Calculated properties

HfSnO4 in No. 65 | DFT-r2SCAN | ρ_calc 8.09 g cm⁻³ | energy relative to the most stable decomposition products 26 meV/atom | cohesive energy per atom 6.31 eV per atom
zinc silicofluoride (ZnSiF6) in No. 148 | DFT-r2SCAN | ρ_calc 3.90 g cm⁻³ | energy relative to the most stable decomposition products -31 meV/atom | cohesive energy per atom 4.54 eV per atom
dicalcium ruthenate (Ca2RuO4) in No. 14 | DFT-r2SCAN | ρ_calc 4.63 g cm⁻³ | energy relative to the most stable decomposition products 24 meV/atom | cohesive energy per atom 5.50 eV per atom | N(EF) 0.26 per eV per atom
CuZn2GaTe4 in I-42m | DFT-r2SCAN | ρ_calc 5.76 g cm⁻³ | energy relative to the most stable decomposition products 5 meV/atom | cohesive energy per atom 2.80 eV per atom